Task: estimate the r2SCAN+rVV10 result for an inhibitor layer of CF3C2H4SH (bound by CF3C2H4SH → C3H4SF3* + ½ H2) on clean Ru(0001) surface (in-plane cell area 1.57 nm², areal density of 0.6 molecules/nm²).
Answer: work function 5.08 eV

Task: estimate the r²SCAN result for Cl on the Si site (Cl_Si) in Rh2Si in Pnma (remark: not checked against measurements).
Answer: formation energy relative to the most stable Cl site in the extreme Rh-rich limit, where a native defect has zero formation energy 0.00 eV, formation energy relative to the most stable Cl site in the extreme Si-rich limit, where a native defect has zero formation energy 1.88 eV and defect formation energy relative to the lowest-energy Cl site, with chemical potentials halfway between their extremes 0.00 eV

Task: estimate the HSE06 ΔSCF on r2SCAN geometries result for a Ge–vacancy defect pair (Ge_Zr–V_O) in monoclinic zirconium oxide in P2_1/c (charge +2, on the O site with 3 Zr at 2.05 to 2.16 Å, atom: Ge with 5 O at 1.81 to 2.23 Å, part of the defect) (remark: such values missed their lab check).
Answer: Ge 2p core-level shift with respect to Ge_Zr in the 0 charge state 0.61 eV

Q: What does RPBE ΔSCF on r2SCAN+rVV10 geometries give for a surface Ru atom (bonded to H, 6 Al and 4 Ru, and to Si of the adsorbate; 0.2 Å above the adsorbate-free surface's top heavy atom) beside reacted SiH(NMe2)3 (split into C6H18N3Si (on Ru) and H (on Ru)) on bare RuAl(110) (coverage 1.00 per nm²) (remark: its lab check passed, but had no case like this; other products may be lower)?
A: The Ru 3d5/2 core-level shift with respect to the substrate line is 0.28 eV.